| crystal | symmetry | method | result |
|---|---|---|---|
| tetragonal Nb5AlP2 | I4/mcm | DFT (r2SCAN) | principal component of the electric field gradient at the aluminum site 0.38 ×10²¹ V/m²; η_Q(Al) 0.00; Al quadrupolar coupling magnitude 1.36 MHz; max. NQR freq. (Al) 0.408 MHz; principal component of the electric field gradient at the phosphorus site 2.77 ×10²¹ V/m²; η_Q(P) 0.08 |
| orthorhombic Ca2LaAu3 | Cmmm | DFT (r2SCAN) | principal component of the electric field gradient at the calcium site -0.20 ×10²¹ V/m²; η_Q(Ca) 0.47; Ca quadrupolar coupling magnitude 0.201 MHz; max. NQR freq. (Ca) 0.042 MHz; principal component of the electric field gradient at the lanthanum site 3.79 ×10²¹ V/m²; η_Q(La) 0.02 |
| cubic BaAuP | P2_13 | r2SCAN+rVV10 | principal component of the electric field gradient at the barium site 0.78 ×10²¹ V/m²; η_Q(Ba) 0.00; Ba quadrupolar coupling magnitude 4.43 MHz; max. NQR freq. (Ba) 2.21 MHz; principal component of the electric field gradient at the phosphorus site -6.04 ×10²¹ V/m²; η_Q(P) 0.00 |
| monoclinic RbAgBiF5 | C2/c | DFT (r2SCAN) | principal component of the electric field gradient at the bismuth site 19.3 ×10²¹ V/m²; η_Q(Bi) 0.35; Bi quadrupolar coupling magnitude 197 MHz; max. NQR freq. (Bi) 32.5 MHz |
| AgCrSnS4 | Imma | DFT (r2SCAN) | principal component of the electric field gradient at the tin site -3.98 ×10²¹ V/m²; η_Q(Sn) 0.30 |
| tetragonal Au7ZnAl2 | I4/mmm | DFT (r2SCAN) | principal component of the electric field gradient at the zinc site -0.27 ×10²¹ V/m²; η_Q(Zn) 0.00; Zn quadrupolar coupling magnitude 0.788 MHz; max. NQR freq. (Zn) 0.236 MHz; principal component of the electric field gradient at the aluminum site 0.62 ×10²¹ V/m²; η_Q(Al) 0.00 |
| tetragonal Ba2SrCaCu | P4/mmm | DFT (r2SCAN) | principal component of the electric field gradient at the barium site -5.30 ×10²¹ V/m²; η_Q(Ba) 0.33; Ba quadrupolar coupling magnitude 30.2 MHz; max. NQR freq. (Ba) 15.4 MHz; principal component of the electric field gradient at the strontium site -0.19 ×10²¹ V/m²; η_Q(Sr) 0.00 |
| cubic BaCuGe | P2_13 | DFT (r2SCAN) | principal component of the electric field gradient at the barium site -4.47 ×10²¹ V/m²; η_Q(Ba) 0.00; Ba quadrupolar coupling magnitude 25.5 MHz; max. NQR freq. (Ba) 12.8 MHz; principal component of the electric field gradient at the copper site 5.81 ×10²¹ V/m²; η_Q(Cu) 0.00 |
| tetragonal Ag6AuIn | P4/mmm | DFT (r2SCAN) | principal component of the electric field gradient at the indium site -0.38 ×10²¹ V/m²; η_Q(In) 0.00; In quadrupolar coupling magnitude 7.16 MHz; max. NQR freq. (In) 1.19 MHz |
| orthorhombic Cs2KAm2Si4O14 | Cmmm | DFT (r2SCAN) | principal component of the electric field gradient at the cesium site -4.81 ×10²¹ V/m²; η_Q(Cs) 0.14; Cs quadrupolar coupling magnitude 0.399 MHz; max. NQR freq. (Cs) 0.085 MHz; principal component of the electric field gradient at the potassium site 1.08 ×10²¹ V/m²; η_Q(K) 0.85 |
| In2Ir2O7 | Fd-3m | DFT (r2SCAN) | principal component of the electric field gradient at the indium site -11.9 ×10²¹ V/m²; η_Q(In) 0.00; In quadrupolar coupling magnitude 222 MHz; max. NQR freq. (In) 36.9 MHz |
| rhombohedral BaCaPdAl | R3m | r2SCAN+rVV10 | principal component of the electric field gradient at the barium site -9.11 ×10²¹ V/m²; η_Q(Ba) 0.00; Ba quadrupolar coupling magnitude 52.0 MHz; max. NQR freq. (Ba) 26.0 MHz; principal component of the electric field gradient at the calcium site 0.25 ×10²¹ V/m²; η_Q(Ca) 0.00 |
| monoclinic MnFeOTe | P2_1/m | DFT (r2SCAN) | principal component of the electric field gradient at the oxygen site -3.68 ×10²¹ V/m²; η_Q(O) 0.58; O quadrupolar coupling magnitude 2.28 MHz; max. NQR freq. (O) 0.645 MHz; principal component of the electric field gradient at the tellurium site -18.3 ×10²¹ V/m²; η_Q(Te) 0.60 |
| tetragonal Sc2MoInC | P4/mmm | DFT (r2SCAN) | principal component of the electric field gradient at the scandium site -7.70 ×10²¹ V/m²; η_Q(Sc) 0.51; Sc quadrupolar coupling magnitude 40.9 MHz; max. NQR freq. (Sc) 8.53 MHz; principal component of the electric field gradient at the molybdenum site -32.1 ×10²¹ V/m²; η_Q(Mo) 0.00 |
| Rb3ScS3 | C2/m | r2SCAN+rVV10 | principal component of the electric field gradient at the scandium site 3.63 ×10²¹ V/m²; η_Q(Sc) 0.14; Sc quadrupolar coupling magnitude 19.3 MHz; max. NQR freq. (Sc) 4.13 MHz |
| rutile-type PdF2 | P42/mnm | DFT (r2SCAN) | principal component of the electric field gradient at the fluorine site -11.8 ×10²¹ V/m²; η_Q(F) 0.58 |
| LiFeI4 | P-42c | r2SCAN+U+rVV10 | principal component of the electric field gradient at the lithium site 0.00 ×10²¹ V/m²; principal component of the electric field gradient at the iron site 0.83 ×10²¹ V/m²; η_Q(Fe) 0.94; principal component of the electric field gradient at the iodine site 31.9 ×10²¹ V/m²; η_Q(I) 0.24; I quadrupolar coupling magnitude 530 MHz |
| Y7Zn2Te2 | Imm2 | DFT (r2SCAN) | principal component of the electric field gradient at the zinc site -0.60 ×10²¹ V/m²; η_Q(Zn) 0.28; Zn quadrupolar coupling magnitude 1.78 MHz; max. NQR freq. (Zn) 0.525 MHz |
| MgMnV4O12 | C2 | r2SCAN+U | principal component of the electric field gradient at the magnesium site -0.36 ×10²¹ V/m²; η_Q(Mg) 0.47; Mg quadrupolar coupling magnitude 1.72 MHz; max. NQR freq. (Mg) 0.496 MHz; principal component of the electric field gradient at the manganese site -1.77 ×10²¹ V/m²; η_Q(Mn) 0.84 |
| tetragonal Ba2Ir3PtSn4 | P-4m2 | DFT (r2SCAN) | principal component of the electric field gradient at the barium site 2.59 ×10²¹ V/m²; η_Q(Ba) 0.15; Ba quadrupolar coupling magnitude 14.8 MHz; max. NQR freq. (Ba) 7.42 MHz |
| monoclinic Sc2SnPo4 | C2/m | r2SCAN+rVV10 | principal component of the electric field gradient at the scandium site -0.30 ×10²¹ V/m²; η_Q(Sc) 0.51; Sc quadrupolar coupling magnitude 1.61 MHz; max. NQR freq. (Sc) 0.335 MHz; principal component of the electric field gradient at the tin site 1.17 ×10²¹ V/m²; η_Q(Sn) 0.32 |
| Rb2MnU2Se6 | C2/m | r2SCAN+rVV10 | principal component of the electric field gradient at the rubidium site -5.24 ×10²¹ V/m²; η_Q(Rb) 0.03; Rb quadrupolar coupling magnitude 16.9 MHz; max. NQR freq. (Rb) 8.45 MHz; principal component of the electric field gradient at the manganese site 0.91 ×10²¹ V/m²; η_Q(Mn) 0.79 |
| rhombohedral ZrNi4Ga3 | R-3m | DFT (r2SCAN) | principal component of the electric field gradient at the zirconium site -4.69 ×10²¹ V/m²; η_Q(Zr) 0.00; Zr quadrupolar coupling magnitude 20.0 MHz; max. NQR freq. (Zr) 5.99 MHz |
| triclinic Yb2CuGe4O12 | P-1 | r2SCAN+U | principal component of the electric field gradient at the copper site -15.3 ×10²¹ V/m²; η_Q(Cu) 0.02; Cu quadrupolar coupling magnitude 81.3 MHz; max. NQR freq. (Cu) 40.7 MHz |
| triclinic (NH4)2(N2H6)(SO4)2 | P-1 | r2SCAN+rVV10 | principal component of the electric field gradient at the sulfur site 0.40 ×10²¹ V/m²; η_Q(S) 0.31; S quadrupolar coupling magnitude 0.669 MHz; max. NQR freq. (S) 0.340 MHz |
| tetragonal Y2MgIn9 | P4/mmm | DFT (r2SCAN) | principal component of the electric field gradient at the yttrium site 0.29 ×10²¹ V/m²; η_Q(Y) 0.00; principal component of the electric field gradient at the magnesium site 0.19 ×10²¹ V/m²; η_Q(Mg) 0.00; Mg quadrupolar coupling magnitude 0.936 MHz; max. NQR freq. (Mg) 0.281 MHz |
| monoclinic CeVO4Cl | C2/m | DFT (r2SCAN) | principal component of the electric field gradient at the cerium site 4.54 ×10²¹ V/m²; η_Q(Ce) 0.76; principal component of the electric field gradient at the vanadium site 4.74 ×10²¹ V/m²; η_Q(V) 0.15; V quadrupolar coupling magnitude 5.96 MHz; max. NQR freq. (V) 1.27 MHz |
| orthorhombic ordered NaBr0.8Cl0.2 | Immm | r2SCAN+rVV10 | principal component of the electric field gradient at the chlorine site 0.75 ×10²¹ V/m²; η_Q(Cl) 0.77; Cl quadrupolar coupling magnitude 1.49 MHz; max. NQR freq. (Cl) 0.817 MHz |
| tetragonal ordered RbNaSe0.5S0.5 | P4mm | r2SCAN+rVV10 | principal component of the electric field gradient at the sodium site -0.29 ×10²¹ V/m²; η_Q(Na) 0.54; Na quadrupolar coupling magnitude 0.737 MHz; max. NQR freq. (Na) 0.386 MHz; principal component of the electric field gradient at the selenium site 2.55 ×10²¹ V/m²; η_Q(Se) 0.00 |
| monoclinic Tl2HgTeSe | P2_1/m | r2SCAN+rVV10 | principal component of the electric field gradient at the tellurium site 16.8 ×10²¹ V/m²; η_Q(Te) 0.94; principal component of the electric field gradient at the selenium site 18.1 ×10²¹ V/m²; η_Q(Se) 0.38 |
| triclinic KSbBrF3 | P-1 | DFT (r2SCAN) | principal component of the electric field gradient at the potassium site -0.98 ×10²¹ V/m²; η_Q(K) 0.14; K quadrupolar coupling magnitude 1.43 MHz; max. NQR freq. (K) 0.718 MHz; principal component of the electric field gradient at the antimony site -29.9 ×10²¹ V/m²; η_Q(Sb) 0.33 |
| CoMoO3(SeO3)·H2O | P-1 | r2SCAN+U | principal component of the electric field gradient at the molybdenum site 8.63 ×10²¹ V/m²; η_Q(Mo) 0.62; Mo quadrupolar coupling magnitude 4.59 MHz; max. NQR freq. (Mo) 1.29 MHz; principal component of the electric field gradient at the selenium site -37.5 ×10²¹ V/m²; η_Q(Se) 0.48 |